Calculated properties

At the ωB97X-D3(BJ) level, the TS for gas-phase protolytic ligand exchange between VCl4 and CH3CH(CH3)OH forming V(CH3CH(CH3)O)Cl3 with release of HCl (doublet path) shows a V-Cl distance (breaking bond) of 2.64 Å, a V-Cl Mayer bond order (breaking bond) of 0.50, a H-O distance (breaking bond) of 1.26 Å, a H-O Mayer bond order (breaking bond) of 0.33, a V-O distance (forming bond) of 1.83 Å and a V-O Mayer bond order (forming bond) of 0.80.